compound  system  theory  remark  ¹⁷O QCC (C_Q) [MHz]
InGaZnO$_4$ with an amorphous structure  O atom (bonded to 2 In and 1 Ga; 2.60 Å from the defect) at an O vacancy holding one H (charge +1; as H on metal; the missing O was bonded to 2 Ga and 1 Zn; nearest metals Ga at 1.8 Å, Zn at 2.0 Å, Ga at 2.8 Å, Zn at 3.2 Å and In at 3.3 Å)  HSE06 on r2SCAN geometries  such values missed their lab check; a learned potential made the glass  5.33